Simulation summary

interface-adjacent O vacancy for o-HfO2(100) on a-SiO2, 5.8 Å into the orthorhombic HfO2 from interface 1, total charge +1, reaction: H in the O vacancy → the vacancy + H on a nearby anion by DFT-r2SCAN (remark: one path at one site in one model; the end is hardly a minimum; only H's modes are counted, with one too many at the saddle; not checked against measurements) → zero-point energy correction to the forward activation energy, with hydrogen 0.032 eV, zero-point energy contribution to the forward reaction barrier for deuterium 0.023 eV, ZPE correction to the reverse activation energy (H) -0.072 eV, ΔZPE of the reverse barrier with deuterium -0.051 eV, zero-point vibrational energy (ZPVE) correction to the energy of reaction, with H 0.104 eV, reaction ZPE change, products minus reactants, with D 0.074 eV
a regular Si-O bond near the interface of SiO2 on Si0.75Ge0.25(001) strained to Si, 0.8 Å into the amorphous SiO2 from interface 1, total charge 0, reaction: Si-O + NH3 → Si-NH2 + H-O by DFT-r2SCAN (remark: one path at one site in one model; may include a change elsewhere in the stack; only H's modes are counted, with one too many at the saddle; not checked against measurements) → zero-point energy correction to the forward activation energy, with hydrogen -0.139 eV, zero-point energy contribution to the forward reaction barrier for deuterium -0.099 eV, ZPE correction to the reverse activation energy (H) -0.101 eV, ΔZPE of the reverse barrier with deuterium -0.072 eV, zero-point vibrational energy (ZPVE) correction to the energy of reaction, with H -0.038 eV, reaction ZPE change, products minus reactants, with D -0.027 eV
O-vacancy defect near the interface between HfSiO4 and Si(001), 7.1 Å into the amorphous HfSiO4 from interface 1, the upper (001) face of Si against HfSiO4, total charge +1, reaction: H in the O vacancy → the vacancy + H on a nearby anion by DFT-r2SCAN (remark: one path at one site in one model; the products have a lower arrangement; only H's modes are counted; not checked against measurements) → zero-point energy correction to the forward activation energy, with hydrogen -0.107 eV, zero-point energy contribution to the forward reaction barrier for deuterium -0.076 eV, ZPE correction to the reverse activation energy (H) -0.169 eV, ΔZPE of the reverse barrier with deuterium -0.120 eV, zero-point vibrational energy (ZPVE) correction to the energy of reaction, with H 0.062 eV, reaction ZPE change, products minus reactants, with D 0.044 eV
the reaction Ir(C2H4)2(acac)* → Ir(C2H4)(acac)* + C2H4* on Ir(211) precovered with 4.4 Al per nm², 1.82 nm² cell, acac: acetylacetonate by rev-vdW-DF2 (remark: DFT didn't follow the whole path) → zero-point vibrational energy correction to the forward reaction barrier -0.06 eV
a Ga dangling bond (backed by three As) near the interface of Al2O3 on In0.5Ga0.5As(110), 1.2 Å into the In0.5Ga0.5As from interface 1, the upper (110) face of In0.5Ga0.5As against Al2O3, total charge 0, reaction: Ga• + H2 → Ga-H + H by DFT-r2SCAN (remark: one path at one site in one model; the released atom ends up bonded, not free; only H's modes are counted; not checked against measurements) → zero-point energy correction to the forward activation energy, with hydrogen -0.117 eV, zero-point energy contribution to the forward reaction barrier for deuterium -0.083 eV, ZPE correction to the reverse activation energy (H) -0.126 eV, ΔZPE of the reverse barrier with deuterium -0.089 eV, zero-point vibrational energy (ZPVE) correction to the energy of reaction, with H 0.008 eV, reaction ZPE change, products minus reactants, with D 0.006 eV
O vacancy close to the SiO2/GaN interface for the two polar orientations of GaN, 1.1 Å into the amorphous SiO2 from interface 2, the N face, (000-1), of GaN against SiO2, total charge 0, reaction: Si-Si + HF → Si-F + H-Si by DFT-r2SCAN (remark: one path at one site in one model; more than one step, with one saddle converged; only H's modes are counted; not checked against measurements) → zero-point energy correction to the forward activation energy, with hydrogen -0.138 eV, zero-point energy contribution to the forward reaction barrier for deuterium -0.098 eV, ZPE correction to the reverse activation energy (H) -0.115 eV, ΔZPE of the reverse barrier with deuterium -0.081 eV, zero-point vibrational energy (ZPVE) correction to the energy of reaction, with H -0.024 eV, reaction ZPE change, products minus reactants, with D -0.017 eV
O-vacancy defect near the interface between SiO2 and Si(001), 5.9 Å into the amorphous SiO2 from interface 1, total charge +1, reaction: Si-H-Si → Si-Si + H on a nearby anion by DFT-r2SCAN (remark: one path at one site in one model; only H's modes are counted; not checked against measurements) → zero-point energy correction to the forward activation energy, with hydrogen -0.085 eV, zero-point energy contribution to the forward reaction barrier for deuterium -0.060 eV, ZPE correction to the reverse activation energy (H) -0.155 eV, ΔZPE of the reverse barrier with deuterium -0.110 eV, zero-point vibrational energy (ZPVE) correction to the energy of reaction, with H 0.071 eV, reaction ZPE change, products minus reactants, with D 0.050 eV
•Si≡Si3 defect near the HfO2/Si(001) interface, 0.7 Å into the Si from interface 2, the lower (001) face of Si against HfO2, total charge -1, reaction: Si-H → H in one of that atom's back bonds by DFT-r2SCAN (remark: one path at one site in one model; a carrier stays in the bands, so the reacting atoms have another charge; only H's modes are counted; the same calculation in HSE06 missed its lab check) → zero-point energy correction to the forward activation energy, with hydrogen -0.034 eV, zero-point energy contribution to the forward reaction barrier for deuterium -0.024 eV, ZPE correction to the reverse activation energy (H) -0.035 eV, ΔZPE of the reverse barrier with deuterium -0.025 eV, zero-point vibrational energy (ZPVE) correction to the energy of reaction, with H 0.001 eV, reaction ZPE change, products minus reactants, with D 0.001 eV
O monovacancy near the interface of SnO(001) capped with amorphous Al2O3, 2.7 Å into the amorphous Al2O3 from interface 1, total charge 0, reaction: the O vacancy + H2 → 2 H on its cations by r2SCAN+rVV10 (remark: one path at one site in one model; the products have a lower arrangement; only H's modes are counted; not checked against measurements) → zero-point energy correction to the forward activation energy, with hydrogen 0.025 eV, zero-point energy contribution to the forward reaction barrier for deuterium 0.018 eV, ZPE correction to the reverse activation energy (H) -0.044 eV, ΔZPE of the reverse barrier with deuterium -0.031 eV, zero-point vibrational energy (ZPVE) correction to the energy of reaction, with H 0.068 eV, reaction ZPE change, products minus reactants, with D 0.048 eV
O vacancy near the amorphous SiO2/β-Ga2O3(-201) interface, 1.7 Å into the β-Ga2O3 from interface 1, total charge +1, reaction: H in the O vacancy → the vacancy + H on a nearby anion by DFT-r2SCAN (remark: one path at one site in one model; only H's modes are counted; not checked against measurements) → zero-point energy correction to the forward activation energy, with hydrogen -0.066 eV, zero-point energy contribution to the forward reaction barrier for deuterium -0.047 eV, ZPE correction to the reverse activation energy (H) -0.163 eV, ΔZPE of the reverse barrier with deuterium -0.115 eV, zero-point vibrational energy (ZPVE) correction to the energy of reaction, with H 0.097 eV, reaction ZPE change, products minus reactants, with D 0.069 eV
reaction RuCp2* → Ru(cyclo[CCHCHCHCH])(Cp)* + H* on Ru(0001) precovered with 10.1 O per nm², simulation cell of 1.59 nm² in the surface plane by rev-vdW-DF2 (remark: the barrier may be too low, as DFT didn't follow the whole path) → zero-point vibrational energy correction to the forward reaction barrier -0.08 eV
O vacancy near the interface of amorphous Al2O3 on single-layer MoS2, 6.2 Å into the amorphous Al2O3 from interface 1, total charge 0, reaction: the O vacancy + H2 → 2 H on its cations by r2SCAN+rVV10 (remark: one path at one site in one model; may include a change elsewhere in the stack; the H2 is bound to the site; more than one step, with one saddle converged; only H's modes are counted; not checked against measurements) → zero-point energy correction to the forward activation energy, with hydrogen -0.067 eV, zero-point energy contribution to the forward reaction barrier for deuterium -0.048 eV, ZPE correction to the reverse activation energy (H) -0.023 eV, ΔZPE of the reverse barrier with deuterium -0.016 eV, zero-point vibrational energy (ZPVE) correction to the energy of reaction, with H -0.045 eV, reaction ZPE change, products minus reactants, with D -0.031 eV
a Si dangling bond (backed by three Si) near the interface of Al2O3 on Si(001), 0.5 Å into the Si from interface 2, the lower (001) face of Si against Al2O3, total charge +1, reaction: Si-H → bare Si + H in a nearby bond by DFT-r2SCAN (remark: one path at one site in one model; only H's modes are counted; the same calculation in HSE06 missed its lab check) → zero-point energy correction to the forward activation energy, with hydrogen -0.063 eV, zero-point energy contribution to the forward reaction barrier for deuterium -0.045 eV, ZPE correction to the reverse activation energy (H) -0.064 eV, ΔZPE of the reverse barrier with deuterium -0.045 eV, zero-point vibrational energy (ZPVE) correction to the energy of reaction, with H 0.001 eV, reaction ZPE change, products minus reactants, with D 0.001 eV
vacant O site near the boundary between non-crystalline Al2O3 and non-crystalline SiO2, 2.1 Å into the amorphous Al2O3 from interface 1, total charge 0, reaction: the O vacancy + H2 → 2 H on its cations by DFT-r2SCAN (remark: one path at one site in one model; the top is that of another move than the named bonds'; a lower spin state wasn't relaxed; only H's modes are counted, with one too many at the saddle; not checked against measurements) → zero-point energy correction to the forward activation energy, with hydrogen 0.003 eV, zero-point energy contribution to the forward reaction barrier for deuterium 0.002 eV, ZPE correction to the reverse activation energy (H) -0.034 eV, ΔZPE of the reverse barrier with deuterium -0.024 eV, zero-point vibrational energy (ZPVE) correction to the energy of reaction, with H 0.037 eV, reaction ZPE change, products minus reactants, with D 0.026 eV
interfacial Ge dangling bond (Si₂Ge back-bonds) at SiO2 on unstrained Si0.5Ge0.5(001), 0.5 Å into the Si0.5Ge0.5 from interface 2, total charge 0, reaction: Ge• + NH3 → Ge-NH2 + H by DFT-r2SCAN (remark: one path at one site in one model; the bonds that change differ from those named; the released atom ends up bonded, not free; only H's modes are counted; not checked against measurements) → zero-point energy correction to the forward activation energy, with hydrogen -0.207 eV, zero-point energy contribution to the forward reaction barrier for deuterium -0.147 eV, ZPE correction to the reverse activation energy (H) -0.076 eV, ΔZPE of the reverse barrier with deuterium -0.054 eV, zero-point vibrational energy (ZPVE) correction to the energy of reaction, with H -0.131 eV, reaction ZPE change, products minus reactants, with D -0.093 eV